DFT results

According to MACE-MPA-0+D3(BJ) (machine-learned potential), ordered Mg0.5Zn0.5Se (#186) (remark: without LO-TO splitting) has a highest-frequency Γ mode without LO–TO splitting of 328 cm⁻¹.
According to PET-OMat-S (machine-learned potential), V5MoN6 (#187) (remark: without LO-TO splitting) has a highest-frequency Γ mode without LO–TO splitting of 663 cm⁻¹.
At the LDA level, 1T-SnSe2 (P-3m1) (at 6 GPa) (remark: without LO-TO splitting) shows a highest-frequency Γ mode without LO–TO splitting of 243 cm⁻¹.
According to revPBE, BiAlSb2 (#115) (remark: without LO-TO splitting) has a highest-frequency Γ mode without LO–TO splitting of 269 cm⁻¹.
At the LDA level, Sc4C3 (R-3m) (remark: without LO-TO splitting) shows a highest-frequency Γ mode without LO–TO splitting of 619 cm⁻¹.
At the PET-MAD-S 1.6 (machine-learned potential) level, Au3Se2 (#113) (remark: without LO-TO splitting) shows a highest-frequency Γ mode without LO–TO splitting of 191 cm⁻¹.
At the MACE-MPA-0 (machine-learned potential) level, CSi3O8 (P3m1) (remark: without LO-TO splitting) shows a highest-frequency Γ mode without LO–TO splitting of 1331 cm⁻¹.
According to MACE-MPA-0 (machine-learned potential), ZnGePAs (#156) (remark: without LO-TO splitting) has a highest-frequency Γ mode without LO–TO splitting of 352 cm⁻¹.
According to PET-MAD-S 1.6 (machine-learned potential), NaCuS (#129) (+3% biaxial (001) strain at constant perpendicular cell length) (remark: without LO-TO splitting) has a highest-frequency Γ mode without LO–TO splitting of 238 cm⁻¹.
At the r2SCAN level, rock-salt HfN (remark: without LO-TO splitting) shows a highest-frequency Γ mode without LO–TO splitting of 500 cm⁻¹.
According to PBEsol, In2AuCl3 (#164) (remark: without LO-TO splitting) has a highest-frequency Γ mode without LO–TO splitting of 184 cm⁻¹.
According to MACE-MPA-0 (machine-learned potential), K2SbNbO6 (#225) (remark: without LO-TO splitting) has a highest-frequency Γ mode without LO–TO splitting of 800 cm⁻¹.
At the SevenNet-l3i5 (machine-learned potential) level, Zn2ScAl3O8 (#8) (remark: without LO-TO splitting) shows a highest-frequency Γ mode without LO–TO splitting of 700 cm⁻¹.
According to r2SCAN, HgTiPt2 (#225) (remark: without LO-TO splitting) has a highest-frequency Γ mode without LO–TO splitting of 161 cm⁻¹.
At the PET-OMAD-S (machine-learned potential) level, YSi2 (P6/mmm) (+3% biaxial strain in the (0001) plane) (remark: without LO-TO splitting) shows a highest-frequency Γ mode without LO–TO splitting of 349 cm⁻¹.
According to r2SCAN, PtS-type PtO (lattice parameters set to PdO values) (remark: doubtful: two programs disagree under PBEsol; without LO-TO splitting) has a highest-frequency Γ mode without LO–TO splitting of 652 cm⁻¹. Measurements on unstrained PtO (P42/mmc) find a highest zone-centre phonon of 657 cm⁻¹ (B1g, highest of Raman-active modes only, Raman scattering).